{"formula": "ScCu", "sg": "Pm-3m", "case": "on the lattice of ScAg", "xc": "PBEsol", "bulk modulus [GPa]": 47}